Calculated properties

Formula, Space group, Case, Theory, Remark, Result
CrIr₄, -, "(110)-oriented film, film thickness ~8 Å, {210}-oriented with respect to the parent cubic axes, Co in place of the outermost Ir", SCAN+rVV10, -, density of states within about 0.2 eV of the Fermi energy 0.855 states/eV per atom; spin polarization P close to the Fermi level 21.38 %; maximum site-projected spin moment 2.286 Bohr magnetons
monoclinic PtGeSb, P2₁/c, "(0 1 0) surface plane, 9.7 Å slab", HSE06 hybrid DFT, -, density of states within about 0.2 eV of the Fermi energy 0.351 states/eV per atom
hexagonal Ti₆Bi₂P, P6̄2m, -, r²SCAN+D3(BJ), -, density of states within about 0.2 eV of the Fermi energy 0.851 states/eV per atom
tetragonal Sr₃Mg₂, P4/mmm, "(1 0 1) surface plane, 12.3 Å slab", HSE06 hybrid DFT, doubtful, density of states within about 0.2 eV of the Fermi energy 0.771 states/eV per atom
Mg₄In₅Ga, -, "(001)-oriented film, roughly 14 angstroms thick, using the ordered phase's crystallographic axes, outermost indium atoms replaced by mercury", r2SCAN meta-GGA, doubtful, density of states within about 0.2 eV of the Fermi energy 0.378 states/eV per atom
tetragonal TiRh₂Si, I4/mmm, -, TM, -, density of states within about 0.2 eV of the Fermi energy 0.447 states/eV per atom; ⟨v_F⟩ 2.750 10⁵ m/s
Zr2TiC2, C2/m, "(010) surface, 7.0 Å film", r2SCAN meta-GGA, -, density of states within about 0.2 eV of the Fermi energy 0.512 states/eV per atom
orthorhombic Ta₄Au, Fmmm, "(0 1 0) surface plane, 9.0 Å slab", DFT (PBEsol), -, density of states within about 0.2 eV of the Fermi energy 0.825 states/eV per atom
tetragonal Ta₃Mo₂Fe, P4/mmm, "(1 0 1) surface plane, 9.0 Å slab", HISS, -, density of states within about 0.2 eV of the Fermi energy 0.450 states/eV per atom; spin polarization P close to the Fermi level -11.00 %; maximum site-projected spin moment 2.768 Bohr magnetons
tetragonal MgAu₂Bi, P4/mmm, -, r2SCAN meta-GGA, -, density of states within about 0.2 eV of the Fermi energy 0.305 states/eV per atom; ⟨v_F⟩ 9.435 10⁵ m/s
tetragonal PdZrSb₂, P4/nmm, -, vdW-DF3-opt2, -, density of states within about 0.2 eV of the Fermi energy 0.400 states/eV per atom
tetragonal SnAs (tin monoarsenide), I4mm, "(1 0 0) surface plane, 9.9 Å slab", DFT (PBEsol), -, density of states within about 0.2 eV of the Fermi energy 0.677 states/eV per atom
tetragonal Hf₅Rh₄Cu, P4/mmm, "(1 1 0) surface plane, 6.9 Å slab", r2SCAN meta-GGA, -, density of states within about 0.2 eV of the Fermi energy 0.580 states/eV per atom
SrCo₂Ga₂, -, "(100)-oriented film, approximately 10 Å thick, with Cd on the outermost Ga sites", DFT (PBEsol), -, density of states within about 0.2 eV of the Fermi energy 0.861 states/eV per atom; spin polarization P close to the Fermi level -38.46 %; maximum site-projected spin moment 0.972 Bohr magnetons
trigonal YGaGe, P3m1, -, DFT (PBEsol), -, density of states within about 0.2 eV of the Fermi energy 0.139 states/eV per atom; Voigt–Reuss–Hill shear modulus 46.35 GPa; E_Hill 115.8 GPa; elastic stiffness coefficient c11 159.6 GPa; elastic stiffness coefficient c12 61.46 GPa; elastic stiffness coefficient c13 51.92 GPa
trigonal In₂GaP₂As, P3̄m1, "(101̄0) surface plane, 9.9 Å slab", AM05, -, density of states within about 0.2 eV of the Fermi energy 0.250 states/eV per atom
tetragonal LaRuGe₃, I4mm, "(1 0 0) surface plane, 8.8 Å slab", r²SCAN+SOC, -, density of states within about 0.2 eV of the Fermi energy 0.465 states/eV per atom
tetragonal WRhPt, I4mm, "(1 0 0) surface plane, 6.9 Å slab", MS-PBEl, -, density of states within about 0.2 eV of the Fermi energy 0.901 states/eV per atom
HfGe, Fm-3m, "(001) surface, 5.4 Å film", r2SCAN meta-GGA, -, density of states within about 0.2 eV of the Fermi energy 0.328 states/eV per atom
tetragonal CsNaSb, I4/mmm, "(1 0 0) surface plane, 8.2 Å slab", r²SCAN+rVV10, -, density of states within about 0.2 eV of the Fermi energy 0.702 states/eV per atom
rhombohedral Nb₂Co₃Zn₂, R3̄m, "(0001) surface plane, 12.6 Å slab", r²SCAN+rVV10, -, density of states within about 0.2 eV of the Fermi energy 0.511 states/eV per atom; spin polarization P close to the Fermi level -4.46 %; maximum site-projected spin moment 1.450 Bohr magnetons
monoclinic Ca₈Mg₂Rh, C2/m, "(0 0 1) surface plane, 6.7 Å slab", DFT-LDA, -, density of states within about 0.2 eV of the Fermi energy 1.033 states/eV per atom
monoclinic Ni₂Zr₃Ge₄, C2/m, "(0 1 0) surface plane, 6.0 Å slab", r2SCAN meta-GGA, -, density of states within about 0.2 eV of the Fermi energy 0.625 states/eV per atom
tetragonal Hf₅C₄N, I4/m, "(0 0 1) surface plane, 9.2 Å slab", DFT (PBEsol), -, density of states within about 0.2 eV of the Fermi energy 0.156 states/eV per atom
trigonal PtNi₃Cu₂Al₄, P3m1, -, r2SCAN meta-GGA, -, density of states within about 0.2 eV of the Fermi energy 0.498 states/eV per atom
hexagonal Ti₄InGeN₂, P6̄m2, "(112̄0) surface plane, 7.6 Å slab", vdW-DF3-opt1, -, density of states within about 0.2 eV of the Fermi energy 0.597 states/eV per atom
monoclinic PdZrWSe₆, Cm, "atomically thin sheet, 2-layer slab", rev-vdW-DF2, -, density of states within about 0.2 eV of the Fermi energy 0.269 states/eV per atom
YNiGe2, Cmcm, -, DFT (PBEsol), -, density of states within about 0.2 eV of the Fermi energy 0.394 states/eV per atom
cubic AuSnBi, F4̄3m, -, DFT (PBEsol), doubtful, density of states within about 0.2 eV of the Fermi energy 0.377 states/eV per atom
orthorhombic Pu (plutonium), Fddd, "(0 1 0) surface plane, 4.1 Å slab", r²SCAN+SOC, -, density of states within about 0.2 eV of the Fermi energy 3.350 states/eV per atom
tetragonal Ag₄CuIn, P4/mmm, "(1 1 0) surface plane, 6.3 Å slab", HSE06 hybrid DFT, doubtful, density of states within about 0.2 eV of the Fermi energy 0.392 states/eV per atom
orthorhombic PtPd₂Cu, Cmcm, -, HSE06 hybrid DFT, -, density of states within about 0.2 eV of the Fermi energy 0.999 states/eV per atom